{"compound": "orthorhombic NaNO3", "space_group": "Ccc2", "method": "DD-r2SCANH", "calculated E_gap [eV]": 10.19}
{"compound": "monoclinic Fe2O(PO4)", "space_group": "C2/c", "method": "PBE0", "calculated E_gap [eV]": 1.57}